{"formula": "SiO2 (amorphous, surface OH: 4.1 nm⁻²)", "case": "band of the O-H stretch of OH bonded to Si (2 modes per cell) at the reacting site before the step O-H* + SiH2I2 → O-SiH2I* + HI, cell area 1.5 nm²", "xc": "rev-vdW-DF2", "remark": "one small patch, and a learned potential made the glass", "mean bond distance of the stretching bonds [Å]": 0.970}
{"formula": "otherwise H-terminated Si(110)", "case": "band of the Si-Cl stretch of Cl bonded to Si (mixed with the motion of the slab's own bonds; one mode per cell) at the reacting site after the step SiH3Cl(g) → SiH3* + Cl* (at two bonded surface atoms (bare Si and bare Si)), cell area 1.3 nm²", "xc": "DFT (PBEsol)", "remark": "the product may have lower forms", "mean bond distance of the stretching bonds [Å]": 2.096}
{"formula": "AlN(10-10) with NH2 and H coadsorbed one per site on all first-layer Al and N atoms respectively", "case": "band of the symmetric N-H stretch of weakly hydrogen-bonded NH2 bonded to Al (one mode per cell) at the reacting site after the step N-H* + Hf(NMe2)4 → N-Hf(NMe2)3* + HNMe2, cell area 0.9 nm²", "xc": "rev-vdW-DF2", "remark": "the product may have lower forms", "mean bond distance of the stretching bonds [Å]": 1.023}
{"formula": "β-Si3N4(0001) with 6.0 NH2/nm² and 6.0 NH/nm²", "case": "band of the antisymmetric Si-N stretch of NH bonded to two Si (one mode per cell) at the reacting site before the step N-H* + MoCl5 → N-MoCl4* + HCl, cell area 1.5 nm²", "xc": "rev-vdW-DF2", "mean bond distance of the stretching bonds [Å]": 1.718}
{"formula": "HfO2(-111) (monoclinic, hydroxylated, terminal OH 2.3/nm², bridging OH 2.3/nm²)", "case": "band of the O-H stretch of hydrogen-bonded OH bonded to two Hf (the highest in wavenumber of 3 such; one mode per cell) at the reacting site after the step (O)2HfCl2* + H2O → (O)2HfCl(OH)* + HCl (earlier: HfCl4 binds at O-H and loses Cl as HCl, then the grafted group loses Cl as HCl to another O-H), cell area 1.3 nm²", "xc": "DFT (PBEsol)", "remark": "the product may have lower forms", "mean bond distance of the stretching bonds [Å]": 1.000}
{"formula": "hydroxylated α-Al2O3(0001) (15.3 bridging OH/nm²)", "case": "band of the symmetric C-H stretch of CH3 bonded to N (2 modes per cell) at the reacting site after the step O-H* + SiMe2(NMe2)2 → O-SiMe2(NMe2)* + HNMe2, cell area 1.4 nm²", "xc": "DFT (PBEsol)", "remark": "the product may have lower forms", "mean bond distance of the stretching bonds [Å]": 1.111}